Calculated properties

Compound  Space group  Functional  Remark  Energy of mixing from In2GaP3 and In2GaSb3 in the P-4m2 structure [meV/atom]
Ga2 In4 P5 Sb1  C2, No. 5  HISS+SOC  doubtful: it includes the strain energy of another functional's geometry  34.72